DFT results

Q: What does LAK on r2SCAN geometries give for an In atom (neighbours O at 2.11, 2.13, 2.14, 2.15 and 2.24 Å; nearest metal Zn at 3.23 Å; 5.23 Å from the defect) at an O vacancy (charge +1; the missing O was bonded to 2 Ga and 2 Zn; nearest metals Ga at 1.9 Å, Zn at 2.4 Å, Zn at 2.4 Å, Ga at 2.7 Å and Ga at 3.5 Å) in amorphous In-Ga-Zn oxide (In:Ga:Zn = 1:3:6) (remark: a learned potential made the glass; this form is never the stable one in HSE06)?
A: The net s spin on the atom (in its PAW sphere) is 0.001 electrons, the net p spin on the atom (in its PAW sphere) is 0.000 electrons and the net d spin on the atom (in its PAW sphere) is 0.000 electrons.

Q: What does LAK on r2SCAN geometries give for an O atom (neighbours Ga at 1.82 Å (which has 4 O), Zn at 1.95 Å (4 O), Zn at 1.97 Å (4 O); 5.86 Å from the defect) at an O vacancy (charge +1; the missing O was bonded to 2 Ga and 1 Zn; nearest metals Ga at 1.1 Å, Zn at 2.1 Å, Ga at 2.8 Å, Ga at 3.0 Å and Ga at 3.2 Å) in a-InGaZnO4 (remark: a learned potential made the glass; this form is never the stable one in HSE06)?
A: The net s spin on the atom (in its PAW sphere) is 0.006 electrons and the net p spin on the atom (in its PAW sphere) is 0.049 electrons.

Task: estimate the LAK on r2SCAN geometries result for a Zn atom (neighbours O at 1.93, 1.97 and 1.98 Å; nearest metal In at 3.01 Å; 1.7 Å from the defect) at an O vacancy (charge +1; the missing O was bonded to 3 In and 1 Zn; nearest metals Zn at 1.7 Å, In at 2.1 Å, In at 2.4 Å, In at 2.7 Å and In at 3.4 Å) in amorphous oxide with a metal composition of In:Ga:Zn = 3:1:2 (remark: a learned potential made the glass; it may ionize in a larger cell; this form is never the stable one in HSE06).
Answer: net s spin on the atom (in its PAW sphere) 0.018 electrons, net p spin on the atom (in its PAW sphere) 0.026 electrons and net d spin on the atom (in its PAW sphere) 0.013 electrons

Task: estimate the LAK on r2SCAN geometries result for a Ga atom (neighbours O at 1.83, 1.85, 1.86 and 1.88 Å; nearest metal Ga at 2.94 Å; 3.86 Å from the defect) at an O vacancy holding two H (charge +1; as one H on metal and a hydroxyl; the missing O was bonded to 3 Ga; nearest metals Ga at 1.9 Å, Ga at 1.9 Å, Ga at 2.5 Å, Ga at 3.3 Å and Ga at 3.5 Å) in a-Ga2O3 (remark: a learned potential made the glass; this form is never the stable one in HSE06).
Answer: net s spin on the atom (in its PAW sphere) 0.005 electrons, net p spin on the atom (in its PAW sphere) 0.004 electrons and net d spin on the atom (in its PAW sphere) 0.001 electrons